Simulation summary

Ba₃FeSbO₇ [I4mm] | DFT-HSE06 | calculated smallest direct band-gap energy Eg,dir 2.95 eV
Li₂SO₄·H₂O [P2₁], (011) slab | r2SCAN+rVV10 | γ_surf 0.45 J m⁻²
Cd₂ZnS₃ (cadmium zinc sulfide) [Imm2], (130) slab | DFT-r2SCAN | γ_surf 0.65 J m⁻²
La4Mo2O11 [P42/n] | DFT-r2SCAN | total magnetic moment per atom 0.00 μB per atom
TaVMo [Imma] | DFT-r2SCAN | mass per unit volume 11.40 g/cm^3 | decomposition energy ΔEd (compound minus competing phases) 33 meV per atom | cohesive energy Ec 6.24 eV per atom | electronic density of states at the Fermi level N(EF) 0.44 per eV per atom
La3VO6 [Cmc21] | r2SCAN+U | bulk modulus B 120 GPa
Mn5GeB2 [I4/mcm] | PBEsol+DMFT at 600 K with a fixed double counting, paramagnetic | charge gap of the paramagnetic DMFT solution 0.0 eV | largest equal-time local moment along one axis in DMFT 2.51 μB | max. long-lived local moment mz (DMFT, PM phase) 1.66 μB
Zr₈Ru₃Zn intermetallic [P4/mmm] | DFT-r2SCAN | V/N 19.4 Å³ per atom
Zr₂MoIn intermetallic [Fm-3m], (331) slab | DFT-r2SCAN | work function φ 4.02 eV
Mg₂Pt intermetallic [I4/mcm] | r2SCAN, harmonic | lowest Γ-point optical phonon frequency (r2SCAN, negative if imaginary) 87 cm-1 | highest Γ-point phonon frequency without LO-TO splitting (r2SCAN) 305 cm-1 | lowest cell-doubling phonon frequency (r2SCAN, negative if imaginary) 34 cm-1 | largest-magnitude imaginary frequency in the r2SCAN phonon spectrum (shown as negative, 0 if none) 0 cm-1 | maximum phonon energy ħω_max (r²SCAN) 347 cm-1 | r2SCAN phonon frequency averaged over all modes 183 cm-1
HfZr3C2 [P-3m1] | DFT-r2SCAN | V/N 17.1 Å³ per atom
Gd3CuO6 [P-1], (1-10) surface | DFT-r2SCAN | γ_surf 0.91 J m⁻²
Ni₂RhP (nickel rhodium phosphide) [I-4], (001) slab | DFT-r2SCAN | γ_surf 1.82 J m⁻²
Zn₄O₃S [Pmn2₁] | DFT-r2SCAN | formation energy -1.43 eV per atom
Zn4TeSe3 [I-42m] | DFT-HSE06 | calculated E_gap 2.24 eV
Ca₃Sn₂O₇ (calcium tin oxide) [Cmc2₁] | DFT-HSE06 | total magnetic moment per atom 0.00 μB per atom
MnRh4Sn6 [I-42m], (130) surface | DFT-r2SCAN | γ_surf 1.18 J m⁻²
B3 aluminium antimonide | HSE06, with r2SCAN's spin-orbit correction | calculated band-gap energy (Eg) in the PV cell 1.56 eV; vs experiment: band gap 1.58 eV (indirect)
CuC₂H₃PO₃·H₂O [P2₁/c] | r2SCAN+U+rVV10 | mass per unit volume 2.39 g/cm^3 | decomposition energy ΔEd (compound minus competing phases) 179 meV per atom
Zr₅ZnSn₃ intermetallic [P6₃/mcm] | DFT-r2SCAN | total magnetic moment per atom 0.00 μB per atom
TlSr₂IrO₆ (thallium strontium iridium oxide) [P-1] | DFT-r2SCAN | rigidity modulus 33 GPa | E-modulus 91 GPa
Ag2MgSiSe4 [I-42m] | DD-r2SCANH with spin-orbit coupling | calculated E_gap 2.18 eV
Ba5La3S8 [R-3m] | DFT-r2SCAN | bulk modulus B 58 GPa
Cu₂SiTe₃ [Cc], (100) slab | r2SCAN+rVV10 (remark: may be polar) | γ_surf 0.52 J m⁻²